Formula; Space group; Functional; Remark; Result
AlGa4NPAs3; Cm, no. 8; r²SCAN; -; "average distance from Ga to the nearest atom 2.115 Å; average distance from Al to the nearest atom 2.343 Å"
Rb3AlGa2Bi3H3; R3, no. 146; r²SCAN; doubtful; average distance from Ga to the nearest atom 1.632 Å
AlGaNP; P1, no. 1; r2SCAN+D3(BJ); -; average distance from Ga to the nearest atom 2.021 Å